With r²SCAN+rVV10//rev-vdW-DF2, we obtain for MoI3 adsorbed on Mo(321) (remark: the same calculation in rev-vdW-DF2 missed its lab check; a bond is so stretched that an adsorbate may be little more than its pieces; some starts fell apart, so it may be short-lived) an adsorption energy ΔE_ads (exothermic negative) of -8.48 eV and a ΔEf (vs. Mo(s), HI(g), H2(g)) of -8.07 eV. Calculations on CNH(a) → CN(a) + H(a) on Al3Sc(111)-Al/Sc with rev-vdW-DF2 (remark: not checked against measurements; the surface itself rearranges) yield a reaction energy E_rxn, non-interacting separate adsorbates of -0.52 eV. Calculations on Bi2Pt [P31m] (r2SCAN structure) with LAK + Boltzmann transport with a constant mean free path (remark: not checked against measurements; without dispersion, so weakly bound layers or chains may lie too far apart) yield a three-axis-averaged transverse orbital Δρ/ρ(0) at Bℓ = 100 T nm (ℓ the mean free path) of 3.9 %, a three-axis-averaged transverse orbital Δρ/ρ(0) at Bℓ = 1000 T nm (ℓ the mean free path) of 80 %, a longitudinal orbital magnetoresistance Δρ/ρ at Bℓ = 100 T nm, averaged over three axes of 1.6 % and a longitudinal orbital magnetoresistance Δρ/ρ at Bℓ = 1000 T nm, averaged over three axes of 32 %. With HSE06-D3//r²SCAN+rVV10, we obtain for SO2 adsorbed on clean Ge(100)-(2×2), primitive cell, buckled dimers (coverage 0.78 per nm², intact) (remark: the same calculation in r2SCAN+rVV10 missed its lab check) an adsorbate binding energy Eb (more negative = stronger binding) of -1.40 eV. Calculations on the gas-phase dissociative ionization e⁻ + Nb(NEt2)3 → Nb(NEt2)2⁺ (rearranged) + NEt2 + 2 e⁻ with PBE0-D3(BJ)//ωB97X-D3(BJ) (remark: not checked against measurements) yield an Eth (thermochemical, 0 K) of 8.58 eV. With unimolecular rate theory on ωB97M(2)//PBE0-D3(BJ), we obtain for gaseous Al(EtCp)I2 (10 Pa in 100 Pa of N2) (remark: the same calculation in ωB97M-V missed its lab check on main-group rates; faster routes may be missing) a common logarithm of the upper bound to the total one-step unimolecular thermal decomposition rate in s⁻¹ at 100 °C of -14.1, a common logarithm of the upper bound to the total one-step unimolecular thermal decomposition rate in s⁻¹ at 200 °C of -8.3, a common logarithm of the upper bound to the total one-step unimolecular thermal decomposition rate in s⁻¹ at 300 °C of -4.5, a common logarithm of the upper bound to the total one-step unimolecular thermal decomposition rate in s⁻¹ at 400 °C of -1.9 and a T(k_tot,upper = 0.01 s⁻¹) for one-step unimolecular decomposition of 395 °C. With HSE06 + one-dimensional multiphonon theory, we obtain for the Va_Hf defect in ferroelectric orthorhombic HfO2 (net spin 0 μB at charge -2 and 1 μB at charge -3, in a metastable form at charge -2) (remark: a lower electronic state was found; one charge is never the lowest (negative U); the carrier changes its orbital on the way; one vibration describes it poorly; other routes probably dominate; such values missed their lab check badly, and real capture can be far faster) a hole trapping cross-section at 300 K, direct multiphonon mechanism, trap charge -3 before capture of 4.5e-17 cm², a hole trapping cross-section at 150 K, direct multiphonon mechanism, trap charge -3 before capture of 4.5e-18 cm², a hole trapping cross-section at 450 K, direct multiphonon mechanism, trap charge -3 before capture of 1.2e-16 cm², a direct multiphonon hole capture coefficient at 300 K for the defect in charge state -3 of 2.8e-10 cm³/s and an activation energy of the hole capture cross section near 300 K for charge state -3 of 0.07 eV. Calculations on a Ga atom (neighbours O at 1.85, 1.86, 1.89 and 2.10 Å; nearest metal Ga at 2.86 Å; 1.85 Å from the defect) with the most spin in its sphere at an O vacancy (charge +1; the missing O was bonded to 1 In, 1 Ga and 2 Zn; nearest metals Ga at 1.8 Å, Zn at 2.0 Å, In at 2.3 Å, Zn at 2.6 Å and Ga at 3.5 Å) in low-density amorphous InGaZnO4 (5.53 g/cm³) with HSE06 on r²SCAN geometries (remark: a learned potential made the glass; this form is never the stable one in HSE06) yield a s-projected atomic spin population (PAW sphere) of 0.044 electrons, a p-orbital spin population in the atom's PAW sphere of 0.043 electrons and a l = 2 spin population in the atom's PAW augmentation sphere of 0.010 electrons. With CCSD(T)//ωB97X-D3(BJ), we obtain for the gas-phase dissociation MoCl(NMe2) → Mo(NMe2) + Cl (remark: not checked against measurements) a bond dissociation energy (BDE) at 0 K of 4.64 eV. With HSE06 + one-dimensional multiphonon theory, we obtain for Ga on N's site in wurtzite GaN [P63mc] (net spin 3 μB at charge +1 and 2 μB at charge 0) (remark: from an extrapolated curve; other routes probably dominate; such values missed their lab check badly, and real capture can be far faster) a direct multiphonon-emission cross section for conduction-band electron capture at 300 K, q = +1 of 2.2e-17 cm², a direct multiphonon-emission cross section for conduction-band electron capture at 150 K, q = +1 of 2.5e-17 cm², a direct multiphonon-emission cross section for conduction-band electron capture at 450 K, q = +1 of 2.4e-17 cm², a direct multiphonon electron capture coefficient at 300 K for the defect in charge state +1 of 5.8e-10 cm³/s and an apparent activation energy for thermally activated electron capture, from σn(T) near 300 K, capture at charge +1 of 0.00 eV. Calculations on the Na_i defect in α-quartz SiO2 (charge 0, spin 1/2, about C1 symmetry, nucleus: Na with 6 O at 2.18 to 2.42 Å, part of the defect, 2.71 Å from the atom with the most spin) with r²SCAN on HSE06 geometries (remark: this charge is never the stable one) yield a ²³Na quadrupolar coupling constant CQ of -3.95 MHz and a Voronoi spin population of the atom of 0.004 electrons. With r2SCAN, we obtain for Cl replacing Si at the coincidence heterointerface of CoSi(001) in the B20 structure and the N-terminated (111) face of TiN (one solute atom per 1.15 nm², matched at 6:15 surface cells, rotated by 0°, TiN strained by 1.5% and -2.4%) (remark: this method missed its lab check; an idealized interface, with no sites tried inside the TiN; the host has moments that may be an artifact; the interface was relaxed in a higher electronic state) a change in ideal work of separation per segregant atom, Rice-Wang thermodynamic model, segregant on the TiN fracture surface (negative if embrittling) of -2.10 eV and a change in ideal work of separation per unit area on solute segregation, solute remaining on the TiN surface of -0.29 J/m2.